First-principles data

r²SCAN+rVV10 run on bare Si(100), with buckled dimers (p(2×2)), band of the skeletal bend at N bonded to two C and Hf (mixed with the motion of the slab's own bonds; skeletal bend at Hf bonded to three N and two Si; 2 modes per cell) at the reacting site after the step Hf(NEtMe)4 → Hf(NEtMe)3* + NEtMe*, 1.2 nm² cell (remark: the product may have lower forms) finished: mean harmonic wavenumber weighted by IR intensity = 407 cm-1, vibrational wavenumber in the harmonic approximation with hydrogen exchanged for deuterium = 360 cm-1
rev-vdW-DF2 run on (101) surface of α-cristobalite SiO2 with 4.9 Q³ silanols/nm², band of the wag of CH2 bonded to C and N (mixed with the umbrella of CH3 bonded to C; 3 modes per cell) at the reacting site after the step O-H* + Hf(NEtMe)4 → O-Hf(NEtMe)3* + HNEtMe, cell covering 1.6 square nanometres (remark: such values missed their lab check in r2SCAN+rVV10; the product may have lower forms) finished: mean harmonic wavenumber weighted by IR intensity = 1335 cm-1